Q: What does PET-OMat-S (machine-learned potential) give for WCo7 [Fm-3m]?
A: The VRH shear modulus G is 104.2 GPa, the aggregate Young's modulus Y (VRH) is 263.6 GPa, the C11 is 262.9 GPa, the C12 is 149.0 GPa, the C44 is 156.0 GPa and the polycrystalline Poisson's ratio ν (Hill average) is 0.265.